adsorption layer of CH3C on the (10-11) facet of hexagonal MoSi2 with silicon termination, surface cell area 1.07 nm²
functional: r²SCAN+rVV10//rev-vdW-DF2
remark: not checked against measurements
mean reaction energy per adsorbate for forming the adlayer from CH4(g) and H2(g), at 0.9 nm⁻²: 1.74 eV
mean reaction energy per adsorbate for forming the adlayer from CH4(g) and H2(g), at 2.8 nm⁻²: 1.84 eV
mean reaction energy per adsorbate for forming the adlayer from CH4(g) and H2(g), at 3.7 nm⁻²: 1.92 eV
mean reaction energy per adsorbate for forming the adlayer from CH4(g) and H2(g), at 5.6 nm⁻²: 1.96 eV
mean reaction energy per adsorbate for forming the adlayer from CH4(g) and H2(g), at 6.6 nm⁻²: 2.02 eV

an adlayer of OH on Si-terminated PtSi(011) (axes b < a < c), 1.58 nm² cell
functional: rev-vdW-DF2
remark: not checked against measurements; the surface itself rearranges; may be far too high, as forms that rebuild the surface were set aside
mean reaction energy per adsorbate for forming the adlayer from H2O(g) and H2(g), at 6.3 nm⁻²: -1.31 eV
mean reaction energy per adsorbate for forming the adlayer from H2O(g) and H2(g), at 11.4 nm⁻²: -0.93 eV

layer of adsorbed CN on Ni/Si-terminated NiSi(010) (lattice parameters b < a < c), surface cell area 1.16 nm²
functional: r²SCAN+rVV10//rev-vdW-DF2
remark: not checked against measurements; the surface itself rearranges; may be far too high, as forms that rebuild the surface were set aside
adlayer energy of formation normalized per adsorbate, 13.9 adsorbates per nm², reference gases CH4, NH3 and H2: 3.27 eV

Cu(111) slab with a CHC adsorbate layer, surface cell area 0.9 nm²
functional: r²SCAN+rVV10//rev-vdW-DF2
remark: at best metastable in rev-vdW-DF2
mean reaction energy per adsorbate for forming the adlayer from CH4(g) and H2(g), at 10.0 nm⁻²: 4.59 eV